DFT results

monoclinic HfO2(-111) hydroxylated to 2.3 bridged and 2.3 terminal OH groups/nm², surface Hf atom (bonded to 6 O, and to N of the adsorbate; 1.9 Å below the adsorbate-free surface's top heavy atom) beside intact adsorbed aniline, at a coverage of 0.76/nm² / PBEsol ΔSCF on r²SCAN+rVV10 geometries (remark: its lab check passed, but had no case like this; its calibration, in a metal, may not carry over; less sure for a transition metal in a compound) / hafnium 4f7/2 ionisation energy referred to the adsorbate-free surface's vacuum level after calibration against a single measured line 20.69 eV
SiO2 (amorphous, 4.1 surface OH per nm²), Hf atom (bonded to 4 Cl, and to 2 O of the surface) of intact adsorbed HfCl4, at a coverage of 0.69/nm² / r²SCAN ΔSCF on r²SCAN+rVV10 geometries (remark: its lab check passed, but had no case like this; one small patch, and a learned potential made the glass; the surface is metastable, as it has a lower form; its calibration, in a metal, may not carry over; less sure for a transition metal in a compound) / hafnium 4f7/2 ionisation energy referred to the adsorbate-free surface's vacuum level after calibration against a single measured line 22.99 eV
gaseous hafnium tetrafluoride (HfF4), Hf atom (bonded to 4 F), in the isolated-molecule limit / HSE06 ΔSCF on r²SCAN+rVV10 geometries (remark: its lab check passed, but lacked some of these elements; its calibration, in a metal, may not carry over; less sure for a transition metal in a compound) / hafnium 4f7/2 ionisation energy referred to the vacuum level and calibrated against one measured line 25.28 eV
fluorinated wurtzite ZnO(10-10), with 11.9 F per nm², Hf atom (in Cl3Hf; bonded to 3 Cl, and to 2 F and O of the surface) of reacted HfCl4 (split into Cl3Hf (on F, O and Zn) and Cl (on Zn)), at a coverage of 0.75/nm² / r²SCAN ΔSCF on r²SCAN+rVV10 geometries (remark: its lab check passed, but had no case like this; the surface is metastable, as it has a lower form; its calibration, in a metal, may not carry over; other products may be lower; less sure, as electrons probably drifted into a level that the hole pulls down; less sure for a transition metal in a compound) / hafnium 4f7/2 ionisation energy referred to the adsorbate-free surface's vacuum level after calibration against a single measured line 24.15 eV
H-terminated Si0.5Ge0.5(100)-(2×1) (one H per dimer atom), Hf atom (in C6H18HfN3; bonded to 3 N, and to Si of the surface) of the adsorbed product of the step Si-H* + Hf(NMe2)4 → Si-Hf(NMe2)3* + HNMe2, at a coverage of 0.82/nm² / PBEsol ΔSCF on r²SCAN+rVV10 geometries (remark: its lab check passed, but had no case like this; one random arrangement of the alloy; its calibration, in a metal, may not carry over; the product may have lower forms; less sure for a transition metal in a compound) / hafnium 4f7/2 ionisation energy referred to the adsorbate-free surface's vacuum level after calibration against a single measured line 19.75 eV
half-monolayer (2×1) phase of O in triply coordinated sites on Mo(110), Hf atom (bonded to 4 O, and to 2 O of the surface) of intact adsorbed Hf(OMe)4, at a coverage of 0.89/nm² / RPBE ΔSCF on r²SCAN+rVV10 geometries (remark: its lab check passed, but had no case like this; its calibration, in a metal, may not carry over; less sure for a transition metal in a compound) / Hf 4f7/2 core-electron binding energy (CEBE) from E_F on a scale anchored to one measured line 16.09 eV
NH2/NH-terminated β-Si3N4(0001) with 6.0 NH2 nm⁻² and 6.0 NH nm⁻², Hf atom (bonded to 4 O, and to N of the surface) of intact adsorbed Hf(OiPr)4, at a coverage of 0.67/nm² / r²SCAN ΔSCF on r²SCAN+rVV10 geometries (remark: its lab check passed, but had no case like this; its calibration, in a metal, may not carry over; less sure for a transition metal in a compound) / hafnium 4f7/2 ionisation energy referred to the adsorbate-free surface's vacuum level after calibration against a single measured line 20.06 eV
Cl–Si(100)(2×1) with one Si–Cl bond per dimer atom, Hf atom (in C4H12HfO4; bonded to 4 O, and to 2 Cl of the surface) of reacted Hf(OMe)4 (turned into C4H12Cl2HfO4 (with Cl2 from the slab, on Si)), at a coverage of 0.85/nm² / r²SCAN ΔSCF on r²SCAN+rVV10 geometries (remark: its lab check passed, but had no case like this; its calibration, in a metal, may not carry over; other products may be lower; less sure for a transition metal in a compound) / hafnium 4f7/2 ionisation energy referred to the adsorbate-free surface's vacuum level after calibration against a single measured line 21.86 eV
hydroxylated alpha-phase Al2O3 (0001) with 15.3 × 10¹⁴ bridging OH groups per cm², Hf atom (bonded to 4 O, and to 3 O of the surface) of intact adsorbed Hf(OMe)4, at a coverage of 0.73/nm² / HSE06 ΔSCF on r²SCAN+rVV10 geometries (remark: its lab check passed, but had no case like this; its calibration, in a metal, may not carry over; less sure for a transition metal in a compound) / hafnium 4f7/2 ionisation energy referred to the adsorbate-free surface's vacuum level after calibration against a single measured line 20.14 eV